First-principles data

- InBSb2 (space group P-4m2), +1.6% axial strain along [001] at fixed cross-section: DFT-r2SCAN density of states N(E) averaged over approximately EF ± 0.2 eV 0.088 states/eV per atom, strain-induced change in total energy 2.407 meV atom⁻¹, applied uniaxial stress (σ > 0 for tension) 1.802 GPa